DFT results

| Crystal | Space group | Case | Theory | Result |
|---|---|---|---|---|
| SrCaB₁₀C₄N₄H₆ | Cm | - | r²SCAN | energy of formation -0.6 eV per atom |
| Ni₂Ga₂Al intermetallic | P3̄m1 | (011̄1) surface plane, spin polarization neglected | GGA-PBEsol | work function 4.5 eV |
| Ga₃STe₂ | Cm | - | optB86b-vdW | net moment 0.0 μB per atom |
| zinc vanadium oxide (ZnV₇O₁₇) | P1̄ | - | r2SCAN+U | bulk modulus 48 GPa |
| AsGaHf₂SSe | P4̄m2 | - | r²SCAN | density 9.38 g/cm³; cohesive energy 5.19 eV/atom; states at Fermi level 0.12 per eV per atom |
| silver magnesium aluminum oxide (Ag₈MgAl₇O₁₆) | R3̄m | - | r²SCAN | energy of formation -2.1 eV per atom |
| IPZn₂ | Pna2₁ | - | r2SCAN+rVV10 | density 4.73 g/cm³; energy above competing phases -6 meV/atom; cohesive energy 2.52 eV/atom |
| Cu3Ga | I4/mmm | - | r²SCAN | net moment 0.0 μB per atom |
| magnesium nickel oxide (Mg₂NiO₃) | P4/mmm | - | HSE | computed least direct gap 5.32 eV; density 4.68 g/cm³; energy above competing phases 7 meV/atom |
| nickel platinum phosphide (NiPt₂P₆) | Pbca | - | r²SCAN | net moment 0.0 μB per atom |
| Mg3HfTa6O20 | Cmm2 | - | HSE | volume 12 Å³ per atom |
| lanthanum gallium arsenide (LaGa₂₆As₂₇) | F4̄3m | - | r2SCANh | energy of formation -0.5 eV per atom |